| compound | case | method | remark | elastic constant C44 [GPa] | elastic constant C55 [GPa] | elastic constant C66 [GPa] |
|---|---|---|---|---|---|---|
| polar o-HfO$_2$ co-doped on the cation sublattice with La (6.25%) and Mo (3.12%) | at zero stress, single quasirandom Hf$_{29}$La$_2$MoO$_{64}$ supercell without domain walls, tensor axes: 1 long axis, 3 along P (P = 0 in fluorite) | DFT (LDA) | not checked against measurements | 90 | 89 | 127 |